Relaxed structures from a DFT study of these cases:
- a 2-atom Nb cluster on bare β-Mo2N(001)
- a single Nb adatom on bare β-Mo2N(001)
- a 3-atom Nb cluster on bare β-Mo2N(001)
- a 4-atom Nb cluster on bare β-Mo2N(001)
- a 5-atom Nb cluster on bare β-Mo2N(001)
- a 6-atom Nb cluster on bare β-Mo2N(001)

They can include metastable forms and reference structures, such as a clean host or a free molecule. Learned potentials proposed many of the starting structures, and made any amorphous part.

A slab (Mo64N32Nb2, net moment 0.2 μB), relaxed in r2SCAN+rVV10 with the first 48 atoms held:
98
Lattice="12.0144 0 0 0 12.0144 0 0 0 24.9" pbc="T T F"
Mo 3.004 0 2
Mo 9.011 0 2
Mo 0 3.004 2
Mo 6.007 3.004 2
Mo 3.004 6.007 2
Mo 9.011 6.007 2
Mo 0 9.011 2
Mo 6.007 9.011 2
N 4.505 1.502 2.11
N 10.513 1.502 2.11
N 1.502 4.505 2.11
N 7.509 4.505 2.11
N 4.505 7.509 2.11
N 10.513 7.509 2.11
N 1.502 10.513 2.11
N 7.509 10.513 2.11
Mo 0 0 2.221
Mo 6.007 0 2.221
Mo 3.004 3.004 2.221
Mo 9.011 3.004 2.221
Mo 0 6.007 2.221
Mo 6.007 6.007 2.221
Mo 3.004 9.011 2.221
Mo 9.011 9.011 2.221
Mo 1.502 1.502 3.975
Mo 7.509 1.502 3.975
Mo 4.505 4.505 3.975
Mo 10.513 4.505 3.975
Mo 1.502 7.509 3.975
Mo 7.509 7.509 3.975
Mo 4.505 10.513 3.975
Mo 10.513 10.513 3.975
N 3.004 0 4.085
N 9.011 0 4.085
N 0 3.004 4.085
N 6.007 3.004 4.085
N 3.004 6.007 4.085
N 9.011 6.007 4.085
N 0 9.011 4.085
N 6.007 9.011 4.085
Mo 4.505 1.502 4.196
Mo 10.513 1.502 4.196
Mo 1.502 4.505 4.196
Mo 7.509 4.505 4.196
Mo 4.505 7.509 4.196
Mo 10.513 7.509 4.196
Mo 1.502 10.513 4.196
Mo 7.509 10.513 4.196
Mo 12.009 0.034 6.132
N 1.5 1.495 6.075
N 7.511 1.503 6.057
Mo 8.954 3.074 6.054
N 4.502 4.5 6.063
N 10.51 4.501 6.06
N 1.502 7.499 6.074
N 7.506 7.521 6.07
N 4.524 10.5 6.073
N 10.527 10.522 6.088
Mo 2.993 2.985 6.153
Mo 5.995 6.013 6.16
Mo 11.976 6.003 6.177
Mo 3.037 8.975 6.178
Mo 9.019 9.03 6.184
Mo 6.022 12.012 6.182
Mo 0.024 3.009 6.312
Mo 6.008 3.009 6.284
Mo 3.045 6.037 6.276
Mo 8.992 6.032 6.29
Mo 6.011 9.002 6.308
Mo 12.002 8.986 6.296
Mo 3.024 11.977 6.289
Mo 8.964 11.956 6.281
Mo 4.497 1.49 7.963
Mo 7.455 1.468 8.046
Mo 1.507 4.486 8.044
Mo 4.548 4.512 8.05
Mo 7.489 4.518 7.959
Mo 4.519 7.479 7.969
Mo 10.533 7.533 7.983
Mo 1.577 10.417 7.959
Mo 7.531 10.524 7.97
Mo 1.542 1.514 8.147
Mo 10.384 1.599 8.088
Mo 10.565 4.502 8.089
Mo 1.516 7.517 8.057
Mo 7.544 7.488 8.054
Mo 4.478 10.526 8.055
Mo 10.421 10.471 8.113
N 8.904 3.063 8.223
N 0.159 11.833 8.211
N 3.106 3.018 8.308
N 12.012 6.075 8.333
N 6.02 6.022 8.369
N 3.075 8.939 8.391
N 8.975 8.981 8.406
N 5.997 11.984 8.368
Nb 0.172 3.034 9.719
Nb 11.397 0.485 9.946

A slab (Mo64N32Nb2), relaxed in RPBE with the first 48 atoms held:
98
Lattice="12.0144 0 0 0 12.0144 0 0 0 24.9" pbc="T T F"
Mo 3.004 0 2
Mo 9.011 0 2
Mo 0 3.004 2
Mo 6.007 3.004 2
Mo 3.004 6.007 2
Mo 9.011 6.007 2
Mo 0 9.011 2
Mo 6.007 9.011 2
N 4.505 1.502 2.11
N 10.513 1.502 2.11
N 1.502 4.505 2.11
N 7.509 4.505 2.11
N 4.505 7.509 2.11
N 10.513 7.509 2.11
N 1.502 10.513 2.11
N 7.509 10.513 2.11
Mo 0 0 2.221
Mo 6.007 0 2.221
Mo 3.004 3.004 2.221
Mo 9.011 3.004 2.221
Mo 0 6.007 2.221
Mo 6.007 6.007 2.221
Mo 3.004 9.011 2.221
Mo 9.011 9.011 2.221
Mo 1.502 1.502 3.975
Mo 7.509 1.502 3.975
Mo 4.505 4.505 3.975
Mo 10.513 4.505 3.975
Mo 1.502 7.509 3.975
Mo 7.509 7.509 3.975
Mo 4.505 10.513 3.975
Mo 10.513 10.513 3.975
N 3.004 0 4.085
N 9.011 0 4.085
N 0 3.004 4.085
N 6.007 3.004 4.085
N 3.004 6.007 4.085
N 9.011 6.007 4.085
N 0 9.011 4.085
N 6.007 9.011 4.085
Mo 4.505 1.502 4.196
Mo 10.513 1.502 4.196
Mo 1.502 4.505 4.196
Mo 7.509 4.505 4.196
Mo 4.505 7.509 4.196
Mo 10.513 7.509 4.196
Mo 1.502 10.513 4.196
Mo 7.509 10.513 4.196
N 1.5 1.493 6.121
N 7.509 1.505 6.109
N 4.503 4.502 6.119
N 10.513 4.507 6.107
N 1.501 7.501 6.129
N 7.51 7.522 6.124
N 4.518 10.5 6.126
N 10.525 10.525 6.144
Mo 12.002 0.032 6.228
Mo 2.989 2.991 6.23
Mo 8.964 3.075 6.154
Mo 5.996 6.015 6.233
Mo 6.013 12.012 6.247
Mo 0.028 3.009 6.34
Mo 6.002 3.002 6.339
Mo 3.025 6.021 6.332
Mo 8.998 6.03 6.347
Mo 11.983 5.999 6.256
Mo 3.021 8.985 6.252
Mo 9.017 9.035 6.258
Mo 8.967 11.962 6.328
Mo 6.014 9.007 6.358
Mo 12.009 8.993 6.357
Mo 3.019 11.987 6.351
Mo 4.497 1.485 8.057
Mo 7.482 1.477 8.118
Mo 4.538 4.518 8.128
Mo 7.488 4.521 8.054
Mo 1.526 7.512 8.138
Mo 4.509 7.481 8.059
Mo 7.531 7.485 8.131
Mo 10.522 7.525 8.08
Mo 1.568 10.436 8.065
Mo 4.494 10.52 8.132
Mo 7.529 10.527 8.065
Mo 1.53 1.549 8.219
Mo 10.425 1.594 8.193
Mo 10.562 4.433 8.172
Mo 1.471 4.457 8.153
Mo 10.452 10.463 8.185
N 3.099 3.02 8.429
N 8.905 3.057 8.376
N 12.001 6.067 8.436
N 0.138 11.858 8.359
N 6.01 6.025 8.487
N 3.067 8.954 8.508
N 8.973 8.986 8.514
N 6.006 11.996 8.473
Nb 0.144 3.056 10.003
Nb 11.474 0.612 10.141

A slab (Mo64N32Nb3), relaxed in PBEsol with the first 48 atoms held:
99
Lattice="12.0144 0 0 0 12.0144 0 0 0 24.9" pbc="T T F"
Mo 3.004 0 2
Mo 9.011 0 2
Mo 0 3.004 2
Mo 6.007 3.004 2
Mo 3.004 6.007 2
Mo 9.011 6.007 2
Mo 0 9.011 2
Mo 6.007 9.011 2
N 4.505 1.502 2.11
N 10.513 1.502 2.11
N 1.502 4.505 2.11
N 7.509 4.505 2.11
N 4.505 7.509 2.11
N 10.513 7.509 2.11
N 1.502 10.513 2.11
N 7.509 10.513 2.11
Mo 0 0 2.221
Mo 6.007 0 2.221
Mo 3.004 3.004 2.221
Mo 9.011 3.004 2.221
Mo 0 6.007 2.221
Mo 6.007 6.007 2.221
Mo 3.004 9.011 2.221
Mo 9.011 9.011 2.221
Mo 1.502 1.502 3.975
Mo 7.509 1.502 3.975
Mo 4.505 4.505 3.975
Mo 10.513 4.505 3.975
Mo 1.502 7.509 3.975
Mo 7.509 7.509 3.975
Mo 4.505 10.513 3.975
Mo 10.513 10.513 3.975
N 3.004 0 4.085
N 9.011 0 4.085
N 0 3.004 4.085
N 6.007 3.004 4.085
N 3.004 6.007 4.085
N 9.011 6.007 4.085
N 0 9.011 4.085
N 6.007 9.011 4.085
Mo 4.505 1.502 4.196
Mo 10.513 1.502 4.196
Mo 1.502 4.505 4.196
Mo 7.509 4.505 4.196
Mo 4.505 7.509 4.196
Mo 10.513 7.509 4.196
Mo 1.502 10.513 4.196
Mo 7.509 10.513 4.196
N 7.513 1.5 6.048
N 4.495 4.497 6.048
N 10.519 4.506 6.049
N 1.502 7.518 6.046
Mo 9.015 8.997 6.027
Mo 5.962 0.029 6.128
N 1.501 1.501 6.056
Mo 3.006 3.004 6.143
Mo 9.05 2.997 6.148
Mo 0.032 5.961 6.112
Mo 5.988 5.993 6.094
N 7.499 7.494 6.056
N 4.502 10.521 6.054
N 10.519 10.522 6.058
Mo 0.004 -0.001 6.172
Mo 9.084 0.07 6.232
Mo 2.995 9.048 6.159
Mo 0.052 9.08 6.239
Mo 3.01 0.022 6.267
Mo 0.016 3.005 6.264
Mo 5.987 2.974 6.251
Mo 2.979 5.998 6.255
Mo 9.004 5.996 6.278
Mo 5.983 9.014 6.256
Mo 1.524 1.534 8.027
Mo 4.518 1.527 7.959
Mo 7.522 1.502 8.021
Mo 10.52 1.506 7.965
Mo 1.529 4.516 7.951
Mo 4.455 4.473 8.02
Mo 7.543 4.482 8.02
Mo 1.491 7.522 8.017
Mo 4.456 7.539 8.015
Mo 10.544 7.496 8.046
N 9.18 9.168 8.02
Mo 1.495 10.523 7.968
Mo 7.508 10.478 8.043
Mo 10.487 4.585 8.054
Mo 7.259 7.362 8.11
Mo 4.547 10.479 8.063
Mo 10.646 10.651 8.069
N 5.878 5.905 8.228
N 5.983 0.075 8.263
N 2.995 2.999 8.332
N 9.051 2.958 8.283
N 0.074 5.977 8.258
N 2.945 9.044 8.298
N 0.09 0.093 8.377
Nb 8.831 6.18 9.712
Nb 6.306 9.097 9.713
Nb 9.067 8.729 9.951

A slab (Mo64N32Nb3), relaxed in PBEsol with the first 48 atoms held:
99
Lattice="12.0144 0 0 0 12.0144 0 0 0 24.9" pbc="T T F"
Mo 3.004 0 2
Mo 9.011 0 2
Mo 0 3.004 2
Mo 6.007 3.004 2
Mo 3.004 6.007 2
Mo 9.011 6.007 2
Mo 0 9.011 2
Mo 6.007 9.011 2
N 4.505 1.502 2.11
N 10.513 1.502 2.11
N 1.502 4.505 2.11
N 7.509 4.505 2.11
N 4.505 7.509 2.11
N 10.513 7.509 2.11
N 1.502 10.513 2.11
N 7.509 10.513 2.11
Mo 0 0 2.221
Mo 6.007 0 2.221
Mo 3.004 3.004 2.221
Mo 9.011 3.004 2.221
Mo 0 6.007 2.221
Mo 6.007 6.007 2.221
Mo 3.004 9.011 2.221
Mo 9.011 9.011 2.221
Mo 1.502 1.502 3.975
Mo 7.509 1.502 3.975
Mo 4.505 4.505 3.975
Mo 10.513 4.505 3.975
Mo 1.502 7.509 3.975
Mo 7.509 7.509 3.975
Mo 4.505 10.513 3.975
Mo 10.513 10.513 3.975
N 3.004 0 4.085
N 9.011 0 4.085
N 0 3.004 4.085
N 6.007 3.004 4.085
N 3.004 6.007 4.085
N 9.011 6.007 4.085
N 0 9.011 4.085
N 6.007 9.011 4.085
Mo 4.505 1.502 4.196
Mo 10.513 1.502 4.196
Mo 1.502 4.505 4.196
Mo 7.509 4.505 4.196
Mo 4.505 7.509 4.196
Mo 10.513 7.509 4.196
Mo 1.502 10.513 4.196
Mo 7.509 10.513 4.196
Mo 0.022 5.986 6.013
Mo 8.94 9.081 6.03
Mo 5.995 0.012 6.143
N 1.506 1.488 6.055
N 7.507 1.507 6.053
Mo 3.04 2.968 6.143
N 4.518 4.501 6.056
N 10.514 4.498 6.068
N 1.509 7.506 6.067
N 7.502 7.508 6.052
N 4.501 10.516 6.051
N 10.513 10.518 6.052
Mo 9.017 3.011 6.166
Mo 8.937 5.927 6.235
Mo 6.015 6.022 6.181
Mo 2.997 9.009 6.159
Mo 0.081 9.084 6.234
Mo 12 12.005 6.181
Mo 3.013 0.003 6.268
Mo 9.015 0.019 6.263
Mo 6.002 2.993 6.269
Mo 12.008 2.986 6.26
Mo 3.017 6.013 6.26
Mo 5.988 9.008 6.262
Mo 4.524 1.484 7.947
Mo 1.575 4.43 7.937
Mo 10.417 7.598 7.928
Mo 7.483 10.538 7.931
Mo 1.513 1.526 8.02
Mo 7.516 1.483 8.024
Mo 10.518 1.507 7.966
Mo 4.48 4.496 8.021
Mo 7.551 4.548 8.012
N 0.143 5.864 8.027
Mo 4.497 7.505 7.963
Mo 1.458 10.467 8.012
Mo 4.527 10.507 8.023
Mo 10.381 4.51 8.119
Mo 7.484 7.428 8.066
Mo 1.502 7.635 8.121
N 8.921 9.102 8.109
Mo 10.594 10.534 8.066
N 5.994 0.014 8.323
N 0.023 0.058 8.327
N 3.071 2.936 8.334
N 8.978 2.95 8.325
N 5.947 5.986 8.328
N 3.056 9.046 8.317
Nb 9.448 6.41 9.869
Nb 11.609 8.581 9.886
Nb 11.986 6.104 10.006

A slab (Mo64N32Nb3), relaxed in PBEsol with the first 48 atoms held:
99
Lattice="12.0144 0 0 0 12.0144 0 0 0 24.9" pbc="T T F"
Mo 3.004 0 2
Mo 9.011 0 2
Mo 0 3.004 2
Mo 6.007 3.004 2
Mo 3.004 6.007 2
Mo 9.011 6.007 2
Mo 0 9.011 2
Mo 6.007 9.011 2
N 4.505 1.502 2.11
N 10.513 1.502 2.11
N 1.502 4.505 2.11
N 7.509 4.505 2.11
N 4.505 7.509 2.11
N 10.513 7.509 2.11
N 1.502 10.513 2.11
N 7.509 10.513 2.11
Mo 0 0 2.221
Mo 6.007 0 2.221
Mo 3.004 3.004 2.221
Mo 9.011 3.004 2.221
Mo 0 6.007 2.221
Mo 6.007 6.007 2.221
Mo 3.004 9.011 2.221
Mo 9.011 9.011 2.221
Mo 1.502 1.502 3.975
Mo 7.509 1.502 3.975
Mo 4.505 4.505 3.975
Mo 10.513 4.505 3.975
Mo 1.502 7.509 3.975
Mo 7.509 7.509 3.975
Mo 4.505 10.513 3.975
Mo 10.513 10.513 3.975
N 3.004 0 4.085
N 9.011 0 4.085
N 0 3.004 4.085
N 6.007 3.004 4.085
N 3.004 6.007 4.085
N 9.011 6.007 4.085
N 0 9.011 4.085
N 6.007 9.011 4.085
Mo 4.505 1.502 4.196
Mo 10.513 1.502 4.196
Mo 1.502 4.505 4.196
Mo 7.509 4.505 4.196
Mo 4.505 7.509 4.196
Mo 10.513 7.509 4.196
Mo 1.502 10.513 4.196
Mo 7.509 10.513 4.196
Mo 3.025 2.975 6.022
Mo 11.99 6.026 6.028
N 1.502 1.499 6.055
N 7.511 1.504 6.061
N 4.507 4.508 6.059
N 10.51 4.506 6.056
N 1.505 7.511 6.06
N 7.501 7.513 6.061
N 4.51 10.505 6.059
N 10.513 10.514 6.061
Mo 0.01 0.009 6.159
Mo 11.943 2.931 6.239
Mo 9.02 3.017 6.16
Mo 6.001 6.006 6.178
Mo 3.096 6.099 6.235
Mo 3.002 9.005 6.176
Mo 9.001 9.022 6.155
Mo 6.017 12.008 6.155
Mo 6.012 3.018 6.266
Mo 9.004 6.013 6.263
Mo 0.014 9.014 6.265
Mo 6.015 9.019 6.278
Mo 3.01 12.007 6.262
Mo 9.007 12.011 6.274
Mo 4.52 1.477 7.943
Mo 1.531 4.532 7.895
Mo 10.485 7.531 7.943
Mo 7.516 10.522 7.948
Mo 7.475 1.501 8.031
Mo 10.508 1.499 8.011
Mo 7.505 4.507 7.955
Mo 4.498 7.503 7.96
Mo 7.543 7.5 8.029
Mo 1.502 10.506 7.954
Mo 4.495 10.546 8.028
Mo 10.511 10.476 8.031
Mo 1.412 1.49 8.093
N 3.093 2.957 8.087
Mo 10.512 4.411 8.094
Mo 4.566 4.58 8.065
N 11.956 6.102 8.093
Mo 1.577 7.562 8.068
N 8.944 2.991 8.308
N 8.98 9.036 8.329
N 11.999 11.947 8.306
N 6.028 11.988 8.327
N 6.042 6.044 8.356
N 3.038 9.045 8.353
Nb 11.983 2.957 9.964
Nb 2.453 3.477 10.015
Nb 0.515 5.471 10.003

A slab (Mo64N32Nb3), relaxed in PBEsol with the first 48 atoms held:
99
Lattice="12.0144 0 0 0 12.0144 0 0 0 24.9" pbc="T T F"
Mo 3.004 0 2
Mo 9.011 0 2
Mo 0 3.004 2
Mo 6.007 3.004 2
Mo 3.004 6.007 2
Mo 9.011 6.007 2
Mo 0 9.011 2
Mo 6.007 9.011 2
N 4.505 1.502 2.11
N 10.513 1.502 2.11
N 1.502 4.505 2.11
N 7.509 4.505 2.11
N 4.505 7.509 2.11
N 10.513 7.509 2.11
N 1.502 10.513 2.11
N 7.509 10.513 2.11
Mo 0 0 2.221
Mo 6.007 0 2.221
Mo 3.004 3.004 2.221
Mo 9.011 3.004 2.221
Mo 0 6.007 2.221
Mo 6.007 6.007 2.221
Mo 3.004 9.011 2.221
Mo 9.011 9.011 2.221
Mo 1.502 1.502 3.975
Mo 7.509 1.502 3.975
Mo 4.505 4.505 3.975
Mo 10.513 4.505 3.975
Mo 1.502 7.509 3.975
Mo 7.509 7.509 3.975
Mo 4.505 10.513 3.975
Mo 10.513 10.513 3.975
N 3.004 0 4.085
N 9.011 0 4.085
N 0 3.004 4.085
N 6.007 3.004 4.085
N 3.004 6.007 4.085
N 9.011 6.007 4.085
N 0 9.011 4.085
N 6.007 9.011 4.085
Mo 4.505 1.502 4.196
Mo 10.513 1.502 4.196
Mo 1.502 4.505 4.196
Mo 7.509 4.505 4.196
Mo 4.505 7.509 4.196
Mo 10.513 7.509 4.196
Mo 1.502 10.513 4.196
Mo 7.509 10.513 4.196
N 1.499 1.511 6.046
N 4.511 4.502 6.037
N 4.499 10.506 6.049
N 10.518 10.529 6.045
N 7.523 1.509 6.075
Mo 3.048 2.94 6.065
N 10.505 4.487 6.053
Mo 0.031 5.995 6.109
Mo 5.967 6.04 6.121
N 1.497 7.505 6.071
N 7.494 7.523 6.051
Mo 8.972 9.046 6.143
Mo 0.044 12.007 6.134
Mo 6.013 12.006 6.117
Mo 3.051 6.06 6.249
Mo 9.027 6.054 6.238
Mo 2.997 8.996 6.163
Mo 8.977 11.975 6.248
Mo 6.001 2.958 6.254
Mo 9.041 2.988 6.272
Mo 11.999 3.019 6.284
Mo 0.014 9.039 6.251
Mo 5.995 9.01 6.267
Mo 3.018 12 6.262
Mo 4.526 1.487 7.936
Mo 7.513 4.535 7.946
Mo 10.44 7.622 7.918
Mo 7.476 10.495 7.927
Mo 1.458 1.502 8.047
Mo 4.557 4.525 8.009
Mo 4.49 7.501 7.951
Mo 7.504 7.49 8.017
Mo 1.492 10.491 7.95
Mo 4.477 10.512 8.018
Mo 10.524 10.471 8.012
Mo 7.474 1.409 8.096
Mo 10.421 1.421 8.08
Mo 1.66 4.42 8.066
Mo 10.556 4.652 8.101
Mo 1.572 7.591 8.072
N 3.113 2.941 8.225
N 11.917 6.274 8.212
N 5.984 6.043 8.3
N 8.935 9.062 8.33
N 0.009 11.942 8.278
N 5.977 11.974 8.294
N 3.043 9.046 8.362
N 8.925 1.557 9.424
Nb 11.814 3.075 9.652
Nb 8.878 3.465 9.729
Nb 0.6 5.489 9.941

A slab (Mo64N32Nb3, net moment 0.2 μB), relaxed in r2SCAN+rVV10 with the first 48 atoms held:
99
Lattice="12.0144 0 0 0 12.0144 0 0 0 24.9" pbc="T T F"
Mo 3.004 0 2
Mo 9.011 0 2
Mo 0 3.004 2
Mo 6.007 3.004 2
Mo 3.004 6.007 2
Mo 9.011 6.007 2
Mo 0 9.011 2
Mo 6.007 9.011 2
N 4.505 1.502 2.11
N 10.513 1.502 2.11
N 1.502 4.505 2.11
N 7.509 4.505 2.11
N 4.505 7.509 2.11
N 10.513 7.509 2.11
N 1.502 10.513 2.11
N 7.509 10.513 2.11
Mo 0 0 2.221
Mo 6.007 0 2.221
Mo 3.004 3.004 2.221
Mo 9.011 3.004 2.221
Mo 0 6.007 2.221
Mo 6.007 6.007 2.221
Mo 3.004 9.011 2.221
Mo 9.011 9.011 2.221
Mo 1.502 1.502 3.975
Mo 7.509 1.502 3.975
Mo 4.505 4.505 3.975
Mo 10.513 4.505 3.975
Mo 1.502 7.509 3.975
Mo 7.509 7.509 3.975
Mo 4.505 10.513 3.975
Mo 10.513 10.513 3.975
N 3.004 0 4.085
N 9.011 0 4.085
N 0 3.004 4.085
N 6.007 3.004 4.085
N 3.004 6.007 4.085
N 9.011 6.007 4.085
N 0 9.011 4.085
N 6.007 9.011 4.085
Mo 4.505 1.502 4.196
Mo 10.513 1.502 4.196
Mo 1.502 4.505 4.196
Mo 7.509 4.505 4.196
Mo 4.505 7.509 4.196
Mo 10.513 7.509 4.196
Mo 1.502 10.513 4.196
Mo 7.509 10.513 4.196
Mo 0.029 5.977 5.975
Mo 8.949 9.073 6.005
N 1.499 1.485 6.072
N 7.504 1.507 6.068
N 4.519 4.504 6.072
N 10.515 4.501 6.085
N 1.502 7.501 6.085
N 7.506 7.512 6.068
N 4.496 10.515 6.068
N 10.507 10.513 6.069
Mo 5.993 0.014 6.163
Mo 3.038 2.969 6.154
Mo 9.017 3.01 6.182
Mo 6.021 6.028 6.206
Mo 2.994 9.008 6.179
Mo 11.996 11.995 6.208
Mo 3.018 0.014 6.302
Mo 9.013 0.018 6.294
Mo 5.991 2.987 6.302
Mo 12.008 2.99 6.293
Mo 8.922 5.916 6.266
Mo 3.013 6.013 6.293
Mo 5.985 9.006 6.292
Mo 0.09 9.098 6.267
Mo 7.49 10.529 7.944
Mo 4.519 1.488 7.973
Mo 10.516 1.507 7.989
Mo 1.553 4.455 7.965
Mo 7.551 4.547 8.044
N 0.101 5.902 8.016
Mo 4.497 7.506 7.989
Mo 10.44 7.573 7.976
Mo 1.463 10.473 8.038
Mo 1.507 1.542 8.05
Mo 7.516 1.474 8.054
Mo 4.468 4.499 8.051
Mo 10.364 4.505 8.149
Mo 7.467 7.413 8.102
N 8.929 9.092 8.079
Mo 4.534 10.504 8.053
Mo 10.609 10.55 8.103
Mo 1.5 7.657 8.152
N 5.992 0.015 8.369
N 0.035 0.07 8.384
N 3.059 2.947 8.372
N 8.97 2.94 8.371
N 5.933 5.975 8.383
N 3.062 9.054 8.366
Nb 11.993 6.067 10.038
Nb 9.452 6.435 9.961
Nb 11.573 8.555 9.979

A slab (Mo64N32Nb3), relaxed in RPBE with the first 48 atoms held:
99
Lattice="12.0144 0 0 0 12.0144 0 0 0 24.9" pbc="T T F"
Mo 3.004 0 2
Mo 9.011 0 2
Mo 0 3.004 2
Mo 6.007 3.004 2
Mo 3.004 6.007 2
Mo 9.011 6.007 2
Mo 0 9.011 2
Mo 6.007 9.011 2
N 4.505 1.502 2.11
N 10.513 1.502 2.11
N 1.502 4.505 2.11
N 7.509 4.505 2.11
N 4.505 7.509 2.11
N 10.513 7.509 2.11
N 1.502 10.513 2.11
N 7.509 10.513 2.11
Mo 0 0 2.221
Mo 6.007 0 2.221
Mo 3.004 3.004 2.221
Mo 9.011 3.004 2.221
Mo 0 6.007 2.221
Mo 6.007 6.007 2.221
Mo 3.004 9.011 2.221
Mo 9.011 9.011 2.221
Mo 1.502 1.502 3.975
Mo 7.509 1.502 3.975
Mo 4.505 4.505 3.975
Mo 10.513 4.505 3.975
Mo 1.502 7.509 3.975
Mo 7.509 7.509 3.975
Mo 4.505 10.513 3.975
Mo 10.513 10.513 3.975
N 3.004 0 4.085
N 9.011 0 4.085
N 0 3.004 4.085
N 6.007 3.004 4.085
N 3.004 6.007 4.085
N 9.011 6.007 4.085
N 0 9.011 4.085
N 6.007 9.011 4.085
Mo 4.505 1.502 4.196
Mo 10.513 1.502 4.196
Mo 1.502 4.505 4.196
Mo 7.509 4.505 4.196
Mo 4.505 7.509 4.196
Mo 10.513 7.509 4.196
Mo 1.502 10.513 4.196
Mo 7.509 10.513 4.196
N 1.5 1.492 6.123
N 7.507 1.51 6.122
N 4.515 4.507 6.123
N 10.515 4.503 6.133
Mo 0.023 5.985 6.068
N 1.505 7.506 6.131
N 7.501 7.511 6.116
Mo 8.955 9.066 6.144
N 4.498 10.515 6.12
N 10.511 10.52 6.115
Mo 5.996 0.011 6.232
Mo 3.026 2.981 6.23
Mo 3.01 0.008 6.35
Mo 9.009 0.018 6.349
Mo 9.018 3.016 6.26
Mo 12.004 2.99 6.349
Mo 8.943 5.938 6.311
Mo 3.016 6.017 6.349
Mo 6.017 6.026 6.272
Mo 2.992 9.006 6.256
Mo 5.988 9.012 6.349
Mo 0.07 9.079 6.311
Mo 11.996 12.004 6.272
Mo 5.998 2.996 6.35
Mo 1.512 1.529 8.125
Mo 4.516 1.491 8.064
Mo 7.508 1.487 8.13
Mo 10.517 1.507 8.084
Mo 1.556 4.449 8.058
Mo 4.478 4.496 8.126
Mo 7.549 4.555 8.123
N 0.096 5.909 8.134
Mo 4.499 7.505 8.083
Mo 10.457 7.56 8.106
Mo 1.452 10.471 8.125
Mo 4.522 10.514 8.129
Mo 7.476 10.546 8.052
Mo 10.369 4.512 8.228
Mo 7.509 7.439 8.172
Mo 1.496 7.648 8.229
Mo 10.582 10.511 8.172
N 8.92 9.103 8.269
N 5.984 0.024 8.489
N 0.018 0.053 8.476
N 8.966 2.947 8.482
N 3.057 2.95 8.491
N 5.954 5.989 8.477
N 3.059 9.055 8.476
Nb 9.48 6.437 10.136
Nb 11.588 8.552 10.145
Nb 0.007 6.046 10.18

A slab (Mo64N32Nb4), relaxed in PBEsol with the first 48 atoms held:
100
Lattice="12.0144 0 0 0 12.0144 0 0 0 24.9" pbc="T T F"
Mo 3.004 0 2
Mo 9.011 0 2
Mo 0 3.004 2
Mo 6.007 3.004 2
Mo 3.004 6.007 2
Mo 9.011 6.007 2
Mo 0 9.011 2
Mo 6.007 9.011 2
N 4.505 1.502 2.11
N 10.513 1.502 2.11
N 1.502 4.505 2.11
N 7.509 4.505 2.11
N 4.505 7.509 2.11
N 10.513 7.509 2.11
N 1.502 10.513 2.11
N 7.509 10.513 2.11
Mo 0 0 2.221
Mo 6.007 0 2.221
Mo 3.004 3.004 2.221
Mo 9.011 3.004 2.221
Mo 0 6.007 2.221
Mo 6.007 6.007 2.221
Mo 3.004 9.011 2.221
Mo 9.011 9.011 2.221
Mo 1.502 1.502 3.975
Mo 7.509 1.502 3.975
Mo 4.505 4.505 3.975
Mo 10.513 4.505 3.975
Mo 1.502 7.509 3.975
Mo 7.509 7.509 3.975
Mo 4.505 10.513 3.975
Mo 10.513 10.513 3.975
N 3.004 0 4.085
N 9.011 0 4.085
N 0 3.004 4.085
N 6.007 3.004 4.085
N 3.004 6.007 4.085
N 9.011 6.007 4.085
N 0 9.011 4.085
N 6.007 9.011 4.085
Mo 4.505 1.502 4.196
Mo 10.513 1.502 4.196
Mo 1.502 4.505 4.196
Mo 7.509 4.505 4.196
Mo 4.505 7.509 4.196
Mo 10.513 7.509 4.196
Mo 1.502 10.513 4.196
Mo 7.509 10.513 4.196
Mo 6.053 5.961 5.972
Mo 2.958 9.057 5.973
Mo 11.985 0.03 6.138
N 1.499 1.505 6.05
N 7.512 1.499 6.051
Mo 9.04 2.974 6.138
N 4.504 4.503 6.073
N 10.516 4.503 6.051
N 1.498 7.507 6.072
N 7.513 7.511 6.072
N 4.507 10.516 6.073
N 10.509 10.515 6.051
Mo 6.001 0.003 6.17
Mo 3.01 3.001 6.169
Mo 2.92 5.923 6.233
Mo 12.013 6.014 6.171
Mo 9.012 9.004 6.172
Mo 6.091 9.095 6.232
Mo 3.032 0.02 6.263
Mo 9.034 0.024 6.265
Mo 5.98 2.984 6.263
Mo 11.991 2.98 6.265
Mo 9.032 6.035 6.262
Mo 11.994 8.983 6.262
Mo 4.506 7.509 7.903
Mo 1.505 1.474 8.021
Mo 4.505 1.502 7.97
Mo 7.506 1.529 8.021
Mo 10.513 1.502 7.962
Mo 1.539 4.542 8.025
Mo 7.56 4.456 7.957
Mo 10.486 4.508 8.021
N 6.072 5.946 7.993
Mo 10.512 7.509 7.971
N 2.94 9.073 7.994
Mo 7.472 10.476 8.024
Mo 10.54 10.509 8.021
Mo 1.451 10.563 7.957
Mo 4.39 4.507 8.113
Mo 1.504 7.393 8.111
Mo 7.507 7.625 8.11
Mo 4.621 10.512 8.112
N 11.979 0.035 8.322
N 6.044 0.062 8.328
N 2.967 2.942 8.327
N 9.046 2.968 8.322
N 11.952 5.971 8.33
N 9.073 9.048 8.33
Nb 5.967 6.023 9.989
Nb 3.382 6.387 9.95
Nb 5.627 8.628 9.951
Nb 3.042 8.992 9.99
